Calculated properties

At the r²SCAN+rVV10 level, Sr3Al2O6 (I4/mmm) shows a G-modulus of 78 GPa and a modulus of elasticity in tension of 196 GPa.